According to LAK, KAsCO (space group R3m) (remark: doubtful: it includes the strain energy of another functional's geometry) has an enthalpy of formation of -0.61 eV atom⁻¹. At the LAK level, tetragonal BaZnAsF (space group P4/nmm) shows an enthalpy of formation of -2.13 eV atom⁻¹. At the PET-OMat-S (machine-learned potential) level, cubic CsRbAl2Cl6 (space group F-43m) shows an enthalpy of formation of -1.67 eV atom⁻¹. At the SevenNet-0 (machine-learned potential) level, orthorhombic CdZnGeO4 (space group Imma) shows an enthalpy of formation of -1.37 eV atom⁻¹. According to MACE-MPA-0 (machine-learned potential), rhombohedral PdNiSi4 (space group R-3m) (remark: doubtful: it relaxed to a cell whose proportions differ from the given one's by over 8%) has an enthalpy of formation of -0.25 eV atom⁻¹. According to r²SCAN, Hf8Al2C3N3 (space group P-3m1) (remark: doubtful: it includes the strain energy of another functional's geometry) has an enthalpy of formation of -1.33 eV atom⁻¹. At the MACE-MPA-0 (machine-learned potential) level, tetragonal BaPbO2S (space group P4/mmm) shows an enthalpy of formation of -1.40 eV atom⁻¹. At the PET-OMat-S (machine-learned potential) level, CoNi3Ge2Si2 (space group P4mm) shows an enthalpy of formation of -0.29 eV atom⁻¹. According to PBE+D3, In2GaSb3 (space group Imm2) has an enthalpy of formation of -0.13 eV atom⁻¹. According to MACE-MPA-0 (machine-learned potential), a two-dimensional crystal of NbTe2 has an enthalpy of formation of -0.48 eV atom⁻¹. According to PBEsol, hexagonal Mn2AlAs3 (space group P-6m2) has an enthalpy of formation of -0.08 eV atom⁻¹. According to PBEsol, tetragonal Ni2NBr (space group P-4m2) has an enthalpy of formation of 0.15 eV atom⁻¹. At the PBEsol level, trigonal SbAlPAs (space group P3m1) shows an enthalpy of formation of -0.04 eV atom⁻¹. At the MACE-MPA-0 (machine-learned potential) level, PbZnZr2O6 (space group P4/mmm) shows an enthalpy of formation of -2.25 eV atom⁻¹. At the PET-MAD-S 1.6 (machine-learned potential) level, trigonal In2GaPAs2 (space group P3m1) shows an enthalpy of formation of -0.37 eV atom⁻¹. According to r²SCAN, rhombohedral PbZnS2 (space group R3m) (remark: doubtful: it includes the strain energy of another functional's geometry) has an enthalpy of formation of -0.66 eV atom⁻¹. According to revPBE, orthorhombic PdNiGe2 (space group Pmn21) (remark: doubtful: it includes the strain energy of another functional's geometry) has an enthalpy of formation of -0.29 eV atom⁻¹. At the PET-OMAD-S (machine-learned potential) level, Zn4NSbBr2 (space group I-4m2) shows an enthalpy of formation of -0.02 eV atom⁻¹. According to optB86b-vdW, trigonal ZrTi2N3 (space group P-3m1) (ordered P-3m1 structure with 17% unlike-atom pairs) (remark: doubtful: it includes the strain energy of another functional's geometry) has an enthalpy of formation of -1.93 eV atom⁻¹. At the PET-OMat-S (machine-learned potential) level, tetragonal RuPdNi2Si8 (space group P4/mmm) shows an enthalpy of formation of -0.34 eV atom⁻¹. At the AM05 level, A15 Cr3Pt (initial space group P42/mmc) (remark: doubtful: it includes the strain energy of another functional's geometry) shows an enthalpy of formation of -0.02 eV atom⁻¹. At the PBE level, tetragonal CaSrTi2O6 (space group P4mm) (remark: doubtful: it includes the strain energy of another functional's geometry) shows an enthalpy of formation of -3.08 eV atom⁻¹. According to PET-OMAD-S (machine-learned potential), trigonal Ga3AlN4 (space group P3m1) has an enthalpy of formation of -0.83 eV atom⁻¹. At the PBEsol level, monoclinic Ni4SiGe3 (space group Pm) shows an enthalpy of formation of -0.42 eV atom⁻¹. At the PBEsol level, AgAlS2 (space group P3m1) shows an enthalpy of formation of -0.73 eV atom⁻¹. At the PBE level, hexagonal Nd5Co19B6 (space group P6/mmm) shows an enthalpy of formation of -0.25 eV atom⁻¹. According to PBE+U, Ba3PdCrO6 (space group C2/c) has an enthalpy of formation of -2.35 eV atom⁻¹. According to PBE+D3, tetragonal MgZnTe2 (space group P-4m2) has an enthalpy of formation of -0.62 eV atom⁻¹. According to PET-OMat-S (machine-learned potential), orthorhombic TiCuAl2 (space group Imm2) has an enthalpy of formation of -0.20 eV atom⁻¹. At the rSCAN level, rock-salt NbC (space group Fm-3m) shows an enthalpy of formation of -0.72 eV atom⁻¹. When NbC (Fm-3m) is measured, the formation enthalpy is -138 kJ/mol (298 K). At the PET-OMat-S (machine-learned potential) level, tetragonal SnTa2CGe2 (space group I-4m2) shows an enthalpy of formation of 0.25 eV atom⁻¹. At the SevenNet-l3i5 (machine-learned potential) level, tetragonal HfV3N4 (space group P4/mmm) shows an enthalpy of formation of -1.16 eV atom⁻¹.